Computed values

non-crystalline In–Ga–Zn oxide with [In]:[Ga]:[Zn] = 1:3:6, O atom (bonded to 1 Ga and 2 Zn at 1.79 to 1.93 Å), defect-free, quenched sample 5 by r2SCAN (remark: such values missed their lab check; a learned potential made the glass) => ¹⁷O quadrupole coupling constant (C_Q) 5.27 MHz, EFG asymmetry parameter η 0.84
amorphous In-Ga oxide (In:Ga = 3:1), O atom (bonded to 3 In; 2.68 Å from the defect) at interstitial H (charge -1; as H on metal; nearest metals In at 1.8 Å, In at 2.1 Å, In at 2.3 Å, In at 2.8 Å and In at 3.5 Å) by LAK on r2SCAN geometries (remark: such values missed their lab check; a learned potential made the glass; usually not the lowest form at this charge; the sign means little, as η is near 1) => ¹⁷O quadrupole coupling constant (C_Q) -1.81 MHz
Ga-Zn-O in the amorphous phase (Ga:Zn at. ratio 1:2), O atom (bonded to 1 Ga and 3 Zn; 3.50 Å from the defect) at an O vacancy (charge 0; the missing O was bonded to 4 Zn; nearest metals Zn at 1.4 Å, Zn at 1.4 Å, Zn at 1.7 Å, Zn at 3.1 Å and Zn at 3.4 Å) by r2SCAN (remark: such values missed their lab check; a learned potential made the glass) => ¹⁷O quadrupole coupling constant (C_Q) -3.26 MHz, EFG asymmetry parameter η 0.74
In-Ga-O in the amorphous phase (In:Ga at. ratio 2:1), O atom (bonded to 1 In and 2 Ga; 3.84 Å from the defect) at interstitial H (charge +1; as a hydroxyl; nearest metals In at 2.5 Å, In at 2.6 Å, In at 2.8 Å, Ga at 2.9 Å and In at 3.0 Å) by HSE06 on r2SCAN geometries (remark: such values missed their lab check; a learned potential made the glass; includes a lasting rearrangement of the glass) => ¹⁷O quadrupole coupling constant (C_Q) 5.17 MHz
amorphous In-Ga oxide (In:Ga = 1:1), O atom (bonded to 2 In and 2 Ga; to 2 In and 1 Ga without the defect; 3.30 Å from the defect) at an O vacancy (charge 0; the missing O was bonded to 1 In and 2 Ga; nearest metals Ga at 1.4 Å, In at 1.9 Å, Ga at 2.2 Å, In at 3.6 Å and Ga at 3.7 Å) by r2SCAN (remark: such values missed their lab check; a learned potential made the glass) => ¹⁷O quadrupole coupling constant (C_Q) 4.56 MHz, EFG asymmetry parameter η 0.54
non-crystalline In–Ga–Zn oxide with [In]:[Ga]:[Zn] = 3:1:1, O atom (bonded to 2 In, 1 Ga and 1 Zn at 1.94 to 2.21 Å), defect-free, quenched sample 5 by r2SCAN (remark: such values missed their lab check; a learned potential made the glass; the sign means little, as η is near 1) => ¹⁷O quadrupole coupling constant (C_Q) 1.69 MHz, EFG asymmetry parameter η 0.97
amorphous In-Ga-Zn oxide (In:Ga:Zn = 5:1:3), O atom (bonded to 1 Ga and 3 Zn; 3.20 Å from the defect) at an O vacancy (charge 0; the missing O was bonded to 3 In and 1 Zn; nearest metals Zn at 1.7 Å, In at 2.0 Å, In at 2.2 Å, In at 2.8 Å and Zn at 3.0 Å) by HSE06 on r2SCAN geometries (remark: such values missed their lab check; a learned potential made the glass; it may ionize in a larger cell) => ¹⁷O quadrupole coupling constant (C_Q) -2.09 MHz
non-crystalline In–Ga–Zn oxide with [In]:[Ga]:[Zn] = 1:2:1, O atom (bonded to 1 In and 2 Ga; 2.73 Å from the defect) at interstitial H (charge -1; as H on metal; nearest metals Zn at 1.6 Å, Ga at 1.8 Å, Ga at 2.6 Å, Ga at 3.2 Å and In at 3.2 Å) by HSE06 on r2SCAN geometries (remark: such values missed their lab check; a learned potential made the glass; usually not the lowest form at this charge; includes a lasting rearrangement of the glass) => ¹⁷O quadrupole coupling constant (C_Q) 4.96 MHz
a-InGaZnO4 obtained at a quenching rate of 3 K ps⁻¹, O atom (bonded to 1 In, 1 Ga and 2 Zn; 3.58 Å from the defect) at interstitial H (charge -1; as H on metal; nearest metals In at 1.8 Å, Zn at 2.5 Å, Ga at 2.9 Å, In at 3.1 Å and Ga at 3.1 Å) by LAK on r2SCAN geometries (remark: such values missed their lab check; a learned potential made the glass; usually not the lowest form at this charge; includes a lasting rearrangement of the glass) => ¹⁷O quadrupole coupling constant (C_Q) -2.48 MHz
amorphous In-Zn oxide (In:Zn = 2:1), O atom (neighbours In at 2.21 Å (which has 5 O), In at 2.29 Å (5 O), In at 2.31 Å (5 O), In at 2.39 Å (5 O); 1.84 Å from the defect) at an O vacancy (charge +2; the missing O was bonded to 4 In and 1 Zn; nearest metals In at 2.3 Å, In at 2.3 Å, Zn at 2.4 Å, In at 2.4 Å and In at 2.5 Å) by HSE06 on r2SCAN geometries (remark: such values missed their lab check; a learned potential made the glass) => ¹⁷O quadrupole coupling constant (C_Q) -1.77 MHz, EFG asymmetry parameter η 0.75
In-Ga-O in the amorphous phase (In:Ga at. ratio 1:5), O atom (bonded to 1 In and 2 Ga; to 2 In and 2 Ga without the defect; 3.29 Å from the defect) at interstitial H (charge -1; as a hydroxyl; nearest metals Ga at 2.3 Å, Ga at 2.7 Å, Ga at 2.7 Å, Ga at 2.7 Å and In at 2.8 Å) by LAK on r2SCAN geometries (remark: such values missed their lab check; a learned potential made the glass; metals trap two of the electrons, and in HSE06 such forms are almost never as stable as charge +1; includes a lasting rearrangement of the glass) => ¹⁷O quadrupole coupling constant (C_Q) 2.61 MHz
In-Zn-O in the amorphous phase (In:Zn at. ratio 5:1), O atom (bonded to 3 In at 2.12 to 2.27 Å), defect-free, quenched sample 4 by r2SCAN (remark: such values missed their lab check; a learned potential made the glass) => ¹⁷O quadrupole coupling constant (C_Q) 4.72 MHz, EFG asymmetry parameter η 0.40
non-crystalline In–Ga–Zn oxide with [In]:[Ga]:[Zn] = 5:1:6, O atom (bonded to 3 In and 1 Zn at 1.98 to 2.25 Å), defect-free, quenched sample 7 by r2SCAN (remark: such values missed their lab check; a learned potential made the glass) => ¹⁷O quadrupole coupling constant (C_Q) 1.98 MHz, EFG asymmetry parameter η 0.08
non-crystalline In–Ga–Zn oxide with [In]:[Ga]:[Zn] = 3:2:1, O atom (bonded to 2 In and 2 Ga; 2.52 Å from the defect) at an O vacancy holding one H (charge +1; as H on metal; the missing O was bonded to 1 In, 1 Ga and 1 Zn; nearest metals Ga at 1.7 Å, In at 2.0 Å, Zn at 3.2 Å, Ga at 3.2 Å and In at 3.7 Å) by r2SCAN (remark: such values missed their lab check; a learned potential made the glass; includes a lasting rearrangement of the glass; the sign means little, as η is near 1) => ¹⁷O quadrupole coupling constant (C_Q) 2.41 MHz, EFG asymmetry parameter η 0.93
amorphous In2O3, O atom (bonded to 3 In; 2.99 Å from the defect) at interstitial H (charge -1; as H on metal; nearest metals In at 1.7 Å, In at 3.1 Å, In at 3.1 Å, In at 3.2 Å and In at 3.5 Å) by LAK on r2SCAN geometries (remark: such values missed their lab check; a learned potential made the glass; usually not the lowest form at this charge; includes a lasting rearrangement of the glass) => ¹⁷O quadrupole coupling constant (C_Q) 5.31 MHz
In-Ga-O in the amorphous phase (In:Ga at. ratio 1:2), O atom (bonded to 3 In and 1 Ga; 2.41 Å from the defect) at an O vacancy holding one H (charge +1; as H on metal; the missing O was bonded to 3 In and 1 Ga; nearest metals Ga at 1.9 Å, In at 2.1 Å, In at 2.3 Å, In at 2.7 Å and In at 3.6 Å) by HSE06 on r2SCAN geometries (remark: such values missed their lab check; a learned potential made the glass) => ¹⁷O quadrupole coupling constant (C_Q) -1.95 MHz
non-crystalline In–Ga–Zn oxide with [In]:[Ga]:[Zn] = 2:1:2, O atom (bonded to 1 In, 1 Ga and 2 Zn at 1.90 to 2.42 Å), defect-free, quenched sample 7 by HSE06 on r2SCAN geometries (remark: such values missed their lab check; a learned potential made the glass) => ¹⁷O quadrupole coupling constant (C_Q) -1.88 MHz
non-crystalline In–Ga–Zn oxide with [In]:[Ga]:[Zn] = 1:1:2, O atom (bonded to 2 In and 2 Zn; 3.87 Å from the defect) at interstitial H (charge +1; as a hydroxyl; nearest metals Ga at 2.4 Å, Zn at 2.5 Å, Ga at 2.7 Å, Zn at 2.8 Å and In at 2.9 Å) by r2SCAN (remark: such values missed their lab check; a learned potential made the glass) => ¹⁷O quadrupole coupling constant (C_Q) 1.76 MHz, EFG asymmetry parameter η 0.50
Ga-Zn-O in the amorphous phase (Ga:Zn at. ratio 1:1), O atom (bonded to 2 Ga and 1 Zn; 3.60 Å from the defect) at an O vacancy with one H 2.2 Å away (charge -1; as H on metal; the missing O was bonded to 2 Ga and 2 Zn; the metals nearest to the vacant site are Ga at 1.4 Å, Ga at 1.6 Å, Zn at 2.1 Å, Zn at 2.6 Å and Zn at 2.7 Å) by LAK on r2SCAN geometries (remark: such values missed their lab check; a learned potential made the glass; metals trap two of the electrons) => ¹⁷O quadrupole coupling constant (C_Q) 5.49 MHz
amorphous In-Ga-Zn oxide (In:Ga:Zn = 2:3:1), O atom (bonded to 3 In and 1 Ga; 2.41 Å from the defect) at an O vacancy (charge +2; the missing O was bonded to 2 In, 1 Ga and 1 Zn; nearest metals In at 2.1 Å, Ga at 2.2 Å, In at 2.3 Å, Zn at 2.6 Å and In at 3.2 Å) by LAK on r2SCAN geometries (remark: such values missed their lab check; a learned potential made the glass) => ¹⁷O quadrupole coupling constant (C_Q) -2.69 MHz
Ga-Zn-O in the amorphous phase (Ga:Zn at. ratio 1:5), O atom (bonded to 4 Zn at 1.91 to 2.05 Å) (the lower in coupling of 2 such), defect-free, quenched sample 6 by r2SCAN (remark: such values missed their lab check; a learned potential made the glass) => ¹⁷O quadrupole coupling constant (C_Q) 1.75 MHz, EFG asymmetry parameter η 0.76
non-crystalline In–Ga–Zn oxide with [In]:[Ga]:[Zn] = 10:1:1, O atom (bonded to 2 In and 1 Ga; 3.21 Å from the defect) at an O vacancy (charge 0; the missing O was bonded to 3 In and 1 Ga; nearest metals Ga at 1.7 Å, In at 1.9 Å, In at 2.4 Å, In at 2.9 Å and In at 3.5 Å) by r2SCAN (remark: such values missed their lab check; a learned potential made the glass) => ¹⁷O quadrupole coupling constant (C_Q) 4.90 MHz, EFG asymmetry parameter η 0.46
Ga-Zn-O in the amorphous phase (Ga:Zn at. ratio 5:1), O atom (bonded to 2 Ga and 1 Zn at 1.82 to 1.99 Å) (the higher in coupling of 2 such), defect-free, quenched sample 3 by r2SCAN (remark: such values missed their lab check; a learned potential made the glass) => ¹⁷O quadrupole coupling constant (C_Q) 6.29 MHz, EFG asymmetry parameter η 0.26
non-crystalline In–Ga–Zn oxide with [In]:[Ga]:[Zn] = 4:1:1, O atom (bonded to 1 In and 2 Zn; 3.85 Å from the defect) at interstitial H (charge +1; as a hydroxyl; nearest metals Ga at 2.7 Å, Ga at 2.7 Å, In at 2.8 Å, In at 2.8 Å and In at 3.0 Å) by LAK on r2SCAN geometries (remark: such values missed their lab check; a learned potential made the glass) => ¹⁷O quadrupole coupling constant (C_Q) 4.92 MHz